Simulation summary

* H-covered, 2×2-reconstructed InP(001) surface, neutral O atom on P's site, one H on each dimer, 1.39 nm² cell: RPBE//r2SCAN+rVV10 (remark: r2SCAN+rVV10 missed its lab check; a structure isn't fully relaxed) segregation energy from the ninth atomic layer to the top atomic layer (a threefold site next to one anion) (negative if favourable) -0.43 eV